compound  system  method  remark  result
heavily phosphorus-doped SiGe (F-43m, 1.5×10²¹ dopant atoms/cm³ on 6.25% of the silicon sites)  non-SOC calculation, ordered alloy host at its undoped r2SCAN lattice constants, periodic neutral impurity array  LAK on r2SCAN geometries  not checked against measurements  shift of the valence band edge on doping (aligned at the host's cores) -0.110 eV; spectral weight kept by the valence band edge 97 %; share of the valence band edge on P 2.7 %; shift of the conduction band edge on doping (aligned at the host's cores) -0.102 eV; spectral weight kept by the conduction band edge 95 %; share of the conduction band edge on P 7.4 %
heavily germanium-doped InP (F-43m, 1.2×10²¹ dopant atoms/cm³ on 6.25% of the indium sites)  periodic dopant array, charge state q = 0, cell fixed to the undoped r2SCAN+rVV10 lattice, no SOC  r2SCAN meta-GGA  not checked against measurements; its carriers are neither clearly free nor bound  shift of the valence band edge on doping (aligned at the host's cores) -0.065 eV; spectral weight kept by the valence band edge 98 %; share of the valence band edge on Ge 0.6 %; spin splitting of the valence band edge (minority minus majority) 0.005 eV